Calculations on orthorhombic TiCuB in Cmcm (ε_biax = -1.5% in the (001) plane) with N12 yield a volume per atom of 10.5 Å^3/atom. With HSE06, we obtain for tetragonal Ba2MnZn2As2O2 in I4/mmm a magnetic moment of 0.55 μ_B/atom. With PBEsol, we obtain for LaYSn2 in P4/mmm a ΔHf of -0.74 eV atom⁻¹. With PBEsol, we obtain for rhombohedral BAl3PSb3 in R3m a volume per atom of 24.7 Å^3/atom. With PBEsol, we obtain for tetragonal TiPd7 in I4/mmm (ε_biax = +2.4% in the (100) plane) (remark: without LO-TO splitting) a highest-frequency Γ mode without LO–TO splitting of 220 1/cm. Calculations on Pd3Cu5 in Cmmm with HSE06 (remark: doubtful) yield a density of states within about 0.2 eV of the Fermi energy of 0.247 states/eV per atom. With PBEsol, we obtain for rock-salt cadmium monosulfide (ε_biax = +1% in the (111) plane) (remark: doubtful: the gap is so narrow that the bands may be crossed or inverted) a calculated band gap of 0.06 eV. In experiments on unstrained CdS (wurtzite, P63mc), the band gap is 2.41 eV (direct). With vdW-DF, we obtain for tetragonal SrZnSi2N4 in I-4 a direction-averaged hole mass mh (harmonic mean) of 1.711 m₀.